formula, case, functional, remark, result
arsenic vacancy near the Al₂O₃/In₀.₅Ga₀.₅As(110) interface, "depth 3.1 Å into In₀.₅Ga₀.₅As from interface 1 (top In₀.₅Ga₀.₅As(110)/Al₂O₃ interface), bonded to 2 Ga and 2 In", HISS, one site in one model; a metastable level in HSE06; the same calculation in HSE06 missed its lab check, transition level above valence band of In0.5Ga0.5As (+3/+2) 0.11 eV
vacant Ga site near the interface of pseudomorphic In₀.₅Ga₀.₅As on InP(001), "distance from interface 1 into In₀.₅Ga₀.₅As = 5.2 Å, 4 bonds to As", r2SCAN, one site in one model; one charge is only metastable; the defect moves or rebonds away from this site; not converged with the cell's size; the same calculation in HSE06 missed its lab check, transition level above valence band of In0.5Ga0.5As (+3/+1) -0.40 eV; transition level above valence band of In0.5Ga0.5As (+1/0) 0.67 eV; transition level above valence band of In0.5Ga0.5As (+1/-3) 0.32 eV